formula; case; method; remark; result
amorphous In-Ga oxide (In:Ga = 1:2); "Ga atom (bonded to 4 O; 3.83 Å from the defect) at an O vacancy (charge 0; the missing O was bonded to 3 In and 1 Ga; nearest metals In at 1.7 Å, Ga at 2.1 Å, In at 2.3 Å, In at 2.4 Å and Ga at 3.0 Å)"; r2SCAN; "such values missed their lab check; a learned potential made the glass"; "quadrupole coupling C_Q of ⁷¹Ga -21.1 MHz; field-gradient asymmetry η 0.47"
amorphous Ga-Zn oxide (Ga:Zn = 5:1); Ga atom (bonded to 4 O at 1.83 to 1.89 Å) (the lower in coupling of 2 such), defect-free, quenched sample 3; LAK on r²SCAN geometries; "such values missed their lab check; a learned potential made the glass"; quadrupole coupling C_Q of ⁷¹Ga 12.1 MHz
amorphous ternary oxide containing indium and gallium in a mole ratio of 1 to 5; "Ga atom (with a share of the trapped electrons; neighbours O at 1.89, 1.91 and 2.03 Å; nearest metal Ga at 2.44 Å; 2.77 Å from the defect) at interstitial H (charge -1; as a hydroxyl; nearest metals Ga at 2.2 Å, In at 2.6 Å, Ga at 2.8 Å, Ga at 2.8 Å and Ga at 3.1 Å)"; HSE06 on r²SCAN geometries; "such values missed their lab check; a learned potential made the glass; metals trap two of the electrons, and in HSE06 such forms are almost never as stable as charge +1; includes a lasting rearrangement of the glass"; "quadrupole coupling C_Q of ⁷¹Ga 29.7 MHz; field-gradient asymmetry η 0.59"
non-crystalline Ga₂O₃; "Ga atom (bonded to 4 O; 2.76 Å from the defect) at interstitial H (charge -1; as H on metal; nearest metals Ga at 1.6 Å, Ga at 1.8 Å, Ga at 2.8 Å, Ga at 2.9 Å and Ga at 3.0 Å)"; r2SCAN; "such values missed their lab check; a learned potential made the glass; usually not the lowest form at this charge"; "quadrupole coupling C_Q of ⁷¹Ga -23.8 MHz; field-gradient asymmetry η 0.58"